Simulation summary

1. wurtzite aluminum nitride, Sc_{Al}-V_{N}, charge -1, spin 1, about Cs symmetry: DD-PBE0 on HSE06 geometries total aluminum spin population 0.92 electrons, total nitrogen spin population 0.42 electrons, total scandium spin population 0.66 electrons
2. sapphire (aluminum oxide), Os_{Al}, charge 0, spin 1/2, about C3 symmetry: DFT-HSE06 total aluminum spin population 0.01 electrons, total oxygen spin population 0.20 electrons, total osmium spin population 0.79 electrons
3. monoclinic hafnia in P21/c, no. 14, Al_{Hf}-Nb_{Hf}, charge +1, spin 1/2, about C1 symmetry: PBEsol on HSE06 geometries (remark: a lower, rearranged state exists) total aluminum spin population -0.01 electrons, total hafnium spin population -0.03 electrons, total niobium spin population 0.00 electrons, total oxygen spin population 1.04 electrons
4. 4H-silicon carbide, pair made of an Al-for-Si substitution and a vanadium-for-Si substitution, 4H polytype, charge -1, spin 1/2, on the hexagonal site of Si and the quasi-cubic site of Si, about Cs symmetry: DFT-HSE06 total aluminum spin population 0.00 electrons, total carbon spin population -0.08 electrons, total silicon spin population 0.06 electrons, total vanadium spin population 1.02 electrons
5. quartz-type germania, Al_{Ge}-N_{O}, charge 0, spin 1, about C1 symmetry: PBEsol on HSE06 geometries total aluminum spin population 0.00 electrons, total germanium spin population 0.01 electrons, total nitrogen spin population 1.70 electrons, total oxygen spin population 0.29 electrons
6. HZO (HfZrO4) in Pc, no. 7, Al_{Zr}-La_{Zr}, polar orthorhombic phase, Hf and Zr in alternate (001) planes, charge -1, spin 1/2, about C1 symmetry: PBEsol on HSE06 geometries (remark: this charge is never the stable one) total aluminum spin population 0.00 electrons, total hafnium spin population 0.00 electrons, total lanthanum spin population 0.02 electrons, total oxygen spin population 0.99 electrons, total zirconium spin population -0.01 electrons
7. monoclinic zirconium dioxide, Al_{Zr}-Ga_{Zr}, charge -1, spin 1/2, about C1 symmetry: DFT-HSE06 (remark: this charge is never the stable one) total aluminum spin population -0.01 electrons, total gallium spin population 0.00 electrons, total oxygen spin population 1.02 electrons, total zirconium spin population -0.01 electrons